DFT results

formula; system; functional; remark; activation energy from the adsorbed state [eV]; energy of the transition state with respect to the infinitely separated reactants [eV]; overall activation energy (maximum energy rise from any state to any later state, desorption included) [eV]
α-cristobalite SiO2(101) surface with 4.9 single silanols/nm²; etch step (*NH)Si(CH3)3 + HF(g) → *NH2 + SiF(CH3)3(g) (HF breaking the last Si-N back bond), supercell cross-section 1.63 nm²; HSE06-D3(BJ)//r2SCAN+rVV10; "r2SCAN+rVV10 missed its lab check on barriers; a higher saddle may lie on the way; the saddle covers only a later part of the step"; 0.64; -0.14; 0.64